Simulation summary

| Compound | Symmetry | Functional | Remark | Formation energy per atom [eV per atom] |
|---|---|---|---|---|
| KCaAt3 | P63/mmc | PET-MAD-S 1.6 (machine-learned potential) | - | -1.64 |
| Fe3PtNi2 | Cmmm, no. 65 | LDA | doubtful: it includes the strain energy of another functional's geometry | -0.06 |
| Ga3Al3Sb4As2 | P3m1, no. 156 | WC | - | -0.19 |
| CdBe5S4Te2 | P3m1 | HSE06 | - | -0.74 |
| Ag2HgGeS2TeSe | P1, no. 1 | HSE06 | - | -0.27 |
| LiGaSe2 | P-4m2, no. 115 | PET-MAD-S 1.6+D3(BJ) (machine-learned potential) | - | -1.05 |
| ordered Zn0.8Hg0.2S | R3m, no. 160 | PET-MAD-S 1.6 (machine-learned potential) | - | -0.84 |
| WSi | P2_13, no. 198 | r²SCAN | - | -0.16 |
| K2ZnGeCl6 | R3, no. 146 | PET-OMat-S (machine-learned potential) | - | -1.55 |
| PbZn3S2Se2 | Pm, no. 6 | HSE06 | - | -0.73 |
| V3Zn | Cmmm, no. 65 | LDA | - | -0.03 |
| ilmenite-type ZnMnO3 | - | PBEsol | - | -1.65 |